Computed values

| Compound | Symmetry | Case | Functional | Remark | Result |
|---|---|---|---|---|---|
| chalcopyrite AgGaS<sub>2</sub> | I-42d | Lu atom occupying an Ag lattice site, on 1 of 10 sublattice sites | HSE06 | doubtful: it includes the strain energy of another functional's geometry | substitutional energy 0.20 eV |
| Mo3S3Br | R-3 | neutral Br-on-Mo antisite, 28-atom cell, from the pure elements | r²SCAN+SOC | doubtful: it includes the strain energy of another functional's geometry | E<sub>f</sub> 4.51 eV |
| wolframite-type ScNbO4 | P2/c | Gd substituting for Sc, 1 in 4 | r2SCAN | - | substitutional energy 0.30 eV |
| tetragonal YRuSi(1 0 0) surface | P4/nmm | t<sub>film</sub> = 10.4 Å | HISS | - | density of states within about 0.2 eV of the Fermi energy 0.647 states/eV per atom |
| La2Ir2Cu | Immm | - | HSE06 | doubtful: it includes the strain energy of another functional's geometry | E<sub>form</sub> -0.62 eV atom⁻¹ |
| TiV2Ir | Ama2 | (110) surface, 7.8 Å film | HSE06 | - | workfunction 4.05 eV |
| monoclinic MgY<sub>3</sub>Rh<sub>8</sub> | Cm | neutral Y vacancy defect (next to 3 Mg, 12 Rh and 1 Y), 36-site supercell | PBEsol | - | density of states within about 0.4 eV of the Fermi energy 0.848 states/eV per atom |
| YCu4 | I4/mmm | (001) surface, 8.9 Å film | BEEF-vdW | - | density of states within about 0.2 eV of the Fermi energy 0.566 states/eV per atom |
| tetragonal Ta<sub>8</sub>Nb(1 1 0) surface | I4/mmm | t<sub>film</sub> = 20.9 Å | r²SCAN+SOC | doubtful: it includes the strain energy of another functional's geometry | specific surface energy 2.61 J m-2 |
| rhombohedral ordered In<sub>0.2</sub>Ga<sub>0.6</sub>Al<sub>0.2</sub>N | R3m | - | HSE06 | - | calculated maximum gap around the Fermi energy 2.067 eV; calculated electronic gap between occupied and empty levels 2.067 eV |
| Eu4Zn7CuGa8 | I-42m | - | PET-OMat-S (machine-learned potential) | not the ground state | transverse elastic wave velocity in the polycrystal 1.852 km s⁻¹; θ<sub>D</sub> from the mean sound velocity 227.9 K |
| tetragonal Ta<sub>2</sub>RuPdSn<sub>2</sub> | I-42d | - | r2SCAN | - | elastic stiffness c33 255.9 GPa; elastic stiffness c44 77.56 GPa; ν (Hill average) 0.318; v<sub>L</sub> (polycrystal) 4.839 km s⁻¹; transverse elastic wave velocity in the polycrystal 2.499 km s⁻¹; θ<sub>D</sub> from the mean sound velocity 308.2 K |